hydrogen interstitial close to the amorphous HfO2/amorphous SiO2 interface, on the a-SiO2 side, 3.4 Å from interface 1, bonds: 1 O at charge +1, 1 Si at charge -1
functional: HISS
remark: one site in one model; a metastable level in HSE06; the same calculation in HSE06 missed its lab check
(+1/0) charge transition level above the a-HfO2 VBM: 5.89 eV
(0/-1) charge transition level above the a-HfO2 VBM: 2.64 eV